formula	system	theory	remark	isotropic ¹¹⁹Sn hyperfine coupling constant A_iso [MHz]	A_dip(¹¹⁹Sn) (A∥ = A_iso + 2A_dip) [MHz]
rutile tin dioxide	Ga_Sn-In_Sn, charge -1, spin 1/2, about Cs symmetry, nucleus: Sn with 6 O at 2.02 to 2.10 Å, 3.77 Å from the atom with the most spin	HSE06	the isotropic part lacks core polarization	11.5	-0.42